Calculated properties

Q: What does r2SCAN+rVV10 give for AuSn2Se4 in Cc?
A: The per-atom electron population of the occupied Au(5d) states is 9.6, the Au 5d-band center vs. E_F (occupied states) is -3.82 eV, the per-atom electron population of the occupied Sn(5s) states is 1.5, the Sn 5s-band center vs. E_F (occupied states) is -7.38 eV, the per-atom electron population of the occupied Sn(5p) states is 2.0 and the per-atom electron population of the occupied Se(4p) states is 4.5.

Q: What does r²SCAN give for trigonal Hg2MgTl3F9 in P-3m1, no. 164?
A: The per-atom electron population of the occupied Tl(6s) states is 1.9, the centroid of the occupied Tl 6s PDOS (E_VBM = 0) is -2.07 eV, the per-atom electron population of the occupied Tl(6p) states is 0.4, the centroid of the occupied Tl 6p PDOS (E_VBM = 0) is -2.82 eV, the per-atom electron population of the occupied Hg(5d) states is 9.9 and the centroid of the occupied Hg 5d PDOS (E_VBM = 0) is -3.93 eV.

Task: estimate the r²SCAN result for Sc4Hf3TiN8 in R-3m.
Answer: per-atom electron population of the occupied Sc(3d) states 1.5, Sc 3d-band center vs. E_F (occupied states) -4.16 eV, per-atom electron population of the occupied Hf(5d) states 2.2, Hf 5d-band center vs. E_F (occupied states) -4.89 eV, per-atom electron population of the occupied Ti(3d) states 2.4 and Ti 3d-band center vs. E_F (occupied states) -3.55 eV

Q: What does r²SCAN give for Ba3In3Ga8 in Immm?
A: The per-atom electron population of the occupied Ga(4s) states is 1.2, the Ga 4s-band center vs. E_F (occupied states) is -6.08 eV, the per-atom electron population of the occupied Ga(4p) states is 2.2 and the Ga 4p-band center vs. E_F (occupied states) is -2.94 eV.

Task: estimate the r²SCAN result for monoclinic CuY2Si in P21/m, no. 11.
Answer: per-atom electron population of the occupied Y(4d) states 2.1, Y 4d-band center vs. E_F (occupied states) -1.89 eV, per-atom electron population of the occupied Cu(3d) states 9.7, Cu 3d-band center vs. E_F (occupied states) -3.39 eV, per-atom electron population of the occupied Si(3p) states 3.4 and Si 3p-band center vs. E_F (occupied states) -2.37 eV

Task: estimate the r2SCAN+rVV10 result for tetragonal GaAg2BaTe4 in I-42m, no. 121.
Answer: per-atom electron population of the occupied Ga(4p) states 2.0, per-atom electron population of the occupied Te(5s) states 1.8, Te 5s-band center vs. E_F (occupied states) -10.90 eV, per-atom electron population of the occupied Te(5p) states 4.7 and Te 5p-band center vs. E_F (occupied states) -2.26 eV

Task: estimate the r2SCAN+rVV10 result for monoclinic CdK2SbH in P21/m, no. 11.
Answer: per-atom electron population of the occupied Sb(5p) states 4.7, centroid of the occupied Sb 5p PDOS (E_VBM = 0) -1.22 eV, per-atom electron population of the occupied H(1s) states 1.6 and centroid of the occupied H 1s PDOS (E_VBM = 0) -3.32 eV

Task: estimate the r²SCAN result for rhombohedral Pd9LaBa2 in R-3m, no. 166.
Answer: per-atom electron population of the occupied Ba(5p) states 5.9, Ba 5p-band center vs. E_F (occupied states) -13.32 eV, per-atom electron population of the occupied La(5d) states 1.8, La 5d-band center vs. E_F (occupied states) -2.61 eV, per-atom electron population of the occupied La(4f) states 0.2 and La 4f-band center vs. E_F (occupied states) -1.91 eV

Task: estimate the r²SCAN result for Ce2CoSi3 in P6/mmm.
Answer: per-atom electron population of the occupied Ce(5d) states 2.4, Ce 5d-band center vs. E_F (occupied states) -2.43 eV, per-atom electron population of the occupied Ce(4f) states 1.1, Ce 4f-band center vs. E_F (occupied states) -0.42 eV, per-atom electron population of the occupied Co(3d) states 8.0 and Co 3d-band center vs. E_F (occupied states) -1.60 eV

Q: What does r2SCAN+U give for monoclinic PuRbCsBr6 in Cc, no. 9?
A: The per-atom electron population of the occupied Cs(5p) states is 6.0, the centroid of the occupied Cs 5p PDOS (E_VBM = 0) is -6.61 eV, the per-atom electron population of the occupied Rb(4p) states is 6.0, the centroid of the occupied Rb 4p PDOS (E_VBM = 0) is -9.52 eV, the per-atom electron population of the occupied Pu(6d) states is 2.3 and the per-atom electron population of the occupied Pu(5f) states is 4.9.

Q: What does r²SCAN give for orthorhombic Rh2GeAs in Pmn21, no. 31?
A: The per-atom electron population of the occupied Rh(4d) states is 8.3, the Rh 4d-band center vs. E_F (occupied states) is -3.06 eV, the per-atom electron population of the occupied Ge(4s) states is 1.4, the Ge 4s-band center vs. E_F (occupied states) is -9.25 eV, the per-atom electron population of the occupied Ge(4p) states is 2.6 and the Ge 4p-band center vs. E_F (occupied states) is -3.96 eV.

Q: What does r2SCAN+U give for rhombohedral NiMgO3 in R-3, no. 148?
A: The per-atom electron population of the occupied Ni(3d) states is 7.9, the centroid of the occupied Ni 3d PDOS (E_VBM = 0) is -3.48 eV, the per-atom electron population of the occupied O(2p) states is 5.1 and the centroid of the occupied O 2p PDOS (E_VBM = 0) is -2.50 eV.

Q: What does r²SCAN give for hexagonal GaPtTi in P63/mmc, no. 194?
A: The per-atom electron population of the occupied Ti(3d) states is 2.8, the Ti 3d-band center vs. E_F (occupied states) is -2.12 eV, the per-atom electron population of the occupied Pt(5d) states is 8.9, the Pt 5d-band center vs. E_F (occupied states) is -4.14 eV, the per-atom electron population of the occupied Ga(4s) states is 1.2 and the Ga 4s-band center vs. E_F (occupied states) is -7.47 eV.

Q: What does r²SCAN give for Sc6InSn in P4/mmm?
A: The per-atom electron population of the occupied Sc(3d) states is 1.9, the Sc 3d-band center vs. E_F (occupied states) is -1.16 eV, the per-atom electron population of the occupied In(5s) states is 1.2, the In 5s-band center vs. E_F (occupied states) is -5.90 eV, the per-atom electron population of the occupied In(5p) states is 2.9 and the In 5p-band center vs. E_F (occupied states) is -1.90 eV.

Task: estimate the r²SCAN result for monoclinic Ir3Sc5 in C2/m, no. 12.
Answer: per-atom electron population of the occupied Sc(3d) states 1.8, Sc 3d-band center vs. E_F (occupied states) -2.39 eV, per-atom electron population of the occupied Ir(5d) states 8.2 and Ir 5d-band center vs. E_F (occupied states) -2.89 eV

Task: estimate the r2SCAN+rVV10 result for triclinic C16H10O10Zn2 in P-1, no. 2.
Answer: per-atom electron population of the occupied Zn(3d) states 9.9, centroid of the occupied Zn 3d PDOS (E_VBM = 0) -4.74 eV, per-atom electron population of the occupied H(1s) states 0.6, centroid of the occupied H 1s PDOS (E_VBM = 0) -6.49 eV, per-atom electron population of the occupied C(2p) states 2.6 and centroid of the occupied C 2p PDOS (E_VBM = 0) -5.11 eV